r2SCAN+U run on tetragonal CuNiFeF6 [P4_2nm] finished: average atomic basin volume of copper from Bader analysis = 9.3 Å^3, average atomic basin volume of nickel from Bader analysis = 8.8 Å^3, average atomic basin volume of iron from Bader analysis = 9.2 Å^3, average atomic basin volume of fluorine from Bader analysis = 12.7 Å^3
r2SCAN + spin-orbit coupling run on orthorhombic K2YNb5O15 [Cmmm] finished: SOC-induced valence-band spin splitting = 0.00 meV, valence-band spin-splitting strength αv = 0.00 eV Å, CB spin splitting = 0.00 meV, conduction-band spin-splitting coefficient α = 0.00 eV Å
r2SCAN run on Ta3Nb3Rh2 [Pmm2] finished: ħω_p (intraband, unscreened) = 3.78 eV, lowest plasmon excitation energy = 22.63 eV, plasmonic FOM (−Re ε/Im ε) at 633 nm = 0.11, solar absorptance αs (opaque) = 34 %, T_lum (film thickness 10 nm) = 10 %, width of the energy range where the principal components of Re ε differ in sign = 0.00 eV
r2SCAN shifted to the HSE06 gap run on Na8Ga2O7 [P21/c] finished: direct absorption edge (α = 1 μm⁻¹) = 4.01 eV, calculated optical absorption onset relative to Eg = 0.03 eV, direct absorption edge (α = 10 μm⁻¹) = 4.51 eV, α_direct at λ = 589 nm = 0.00 per μm, ideal solar conversion efficiency of a 0.5 micron thick PV cell without phonon-assisted absorption = 0.0 %